Computed values

- organosilicate glass (SiCOH) with one methyl group to three Si (modelled as Si30C10O55H30), one CH4 molecule, at one cell's bottleneck, centred 1.16 Å from the nearest atom of the undisturbed glass, closest contact H to H 2.15 Å, at the transition state: r²SCAN+rVV10 (remark: the glass is a bond-switching model) harmonic wavenumber ν̃ of the 13th highest guest mode in a rigid glass matrix 190 cm-1, harmonic wavenumber ν̃ of the 14th highest guest mode in a rigid glass matrix 150 cm-1
- GaMe3 adsorbed on α-cristobalite SiO2(101) with 4.9 F per nm², non-dissociative adsorption, θ = 0.61 nm⁻²: RPBE-D3//r²SCAN+rVV10 (remark: not checked against measurements) E_ads (negative for stable adsorption) -0.36 eV